According to vdW-DF2, cubic Ba₃GeN (space group #221) has a Poisson's ratio (Hill average) of 0.308, a longitudinal speed of sound in a polycrystal of 3.274 km/s, a transverse speed of sound in a polycrystal of 1.725 km/s and an elastic Debye temperature of 175.4 K. According to r²SCAN, TiMoN2 (space group Amm2) (remark: doubtful) has an electron-phonon coupling constant λ of 0.125 and an electrons' mean free path at 300 K of 12.55 nm. According to optB88-vdW, monoclinic Ca₂AlF₈ (space group #12) (under +3% shear between [100] and [010]) has a density of states within about 0.4 eV of the Fermi level of 1.060 states/eV per atom. At the HSE12 level, IrSn2 (space group P42/mnm) shows a density of states within about 0.2 eV of the Fermi level of 0.173 states/eV per atom and an energy relative to the Fm-3m structure of 80.20 meV/atom. According to GGA-PBEsol, triclinic Nb₂MoO₈ (space group #1) ((001) in-plane biaxial strain of +1.6%) has a static permittivity of 21.1. At the WC level, tetragonal ScHfZnSn (space group #99) shows a density of states within about 0.2 eV of the Fermi level of 1.041 states/eV per atom and a mean Fermi velocity of 2.494 10⁵ m/s. At the AM05 level, cubic VPd₂Al (space group #225) (remark: not the ground state) shows a largest spin moment on one atom of 1.434 μB. At the LDA level, trigonal Ba₂SH₂ (space group #164) shows an energy of formation of -1.24 eV/atom. According to GGA-PBEsol, orthorhombic Ga₅AlN₆ (space group #65) ((001) in-plane biaxial strain of -1%) has a static permittivity of 45.2. At the PET-MAD-S 1.6 (machine-learned potential) level, rhombohedral ordered Na₀.₅K₀.₅F (space group #166) shows a volume of 15.3 Å³/atom. At the HSE12 level, tetragonal TaCuZn₂ (space group #99) shows a density of states within about 0.2 eV of the Fermi level of 0.290 states/eV per atom and a mean Fermi velocity of 8.556 10⁵ m/s. According to HSE06, tetragonal Ta₄Mo₃ (space group #139) has an energy of formation of -0.19 eV/atom.